Simulation summary

Formula; Space group; Case; Method; Remark; Result; observed
TiNb2Mo3; Cmmm; -; DFT-LDA; -; N(E) within ~0.2 eV of EF 1.062 states/eV per atom; -
Sc2YAlO6; R-3; -; DFT (PBEsol); -; "G_VRH 83.61 GPa; Hill Young's modulus EH 212.9 GPa; C11 349.6 GPa; C12 131.0 GPa; C13 66.28 GPa"; -
Ba2InO3Cl; No. 129; -; r2SCAN meta-GGA; without LO-TO splitting; ω_max(Γ) 575 cm-1; -
V4C3; No. 12; -; HSE12s; doubtful: it includes the strain energy of another functional's geometry; energy difference ΔE with respect to the Cmmm phase 35.51 meV atom⁻¹; -
Mg2YSnN; P4/mmm; -; r2SCAN meta-GGA; -; "C33 208.3 GPa; C44 74.72 GPa; Poisson's ratio (Hill) 0.189; speed of sound (longitudinal, polycrystalline) 6.118 km/s; transverse elastic wave velocity in the polycrystal 3.787 km/s; Debye characteristic temperature from elastic data 470.2 K"; -
Co4P4SeS3; No. 146; -; DFT (PBEsol); -; "one-third of the trace of the high-frequency dielectric tensor 21.45; long-wavelength index of refraction (isotropic average) 4.632"; -
BeTe (beryllium telluride); No. 136; -; r2SCAN meta-GGA; -; cell volume per atom 23.8 Å³/atom; -
Na2SiGeH6; No. 6; -; r²SCANh+SOC; -; calculated E_gap 3.10 eV; -
MgCd2HgTe4; Pm; -; PET-OMat-S (machine-learned potential); -; "G_VRH 12.41 GPa; Hill Young's modulus EH 33.25 GPa; Poisson's ratio (Hill) 0.339; speed of sound (longitudinal, polycrystalline) 3.037 km/s; transverse elastic wave velocity in the polycrystal 1.498 km/s; Debye characteristic temperature from elastic data 151.6 K"; -
MgCd2S3; No. 156; (0001) biaxial strain, ε∥ = -3%, ε⊥ = 0; HISS; -; calculated smallest direct gap 3.048 eV; -
ScAsO4 (scandium arsenate); No. 65; -; DFT (PBEsol); without LO-TO splitting; ω_max(Γ) 782 cm-1; -
Sr2Ag2HfSe5; C2/m; -; DFT (PBEsol); -; bulk modulus K 61 GPa; -
BaMg2AuZn; No. 107; -; HSE06 hybrid DFT; doubtful: it includes the strain energy of another functional's geometry; ΔHf -0.37 eV/atom; -
Hg8S7Se; P3m1; -; HSE06 hybrid DFT; doubtful: it includes the strain energy of another functional's geometry; ΔHf -0.22 eV/atom; -
InGaZnO4; R3m; at 10 GPa; r2SCAN meta-GGA; -; calculated smallest direct gap 1.962 eV; InGaZnO4 (R-3m) at ambient pressure: band gap = 3.5 eV (single crystal)
chalcopyrite silver gallium sulfide; No. 122; (110)-plane biaxial strain: +1.5%; HSE06 hybrid DFT; -; strain perpendicular to the (110) plane -1.268 %; -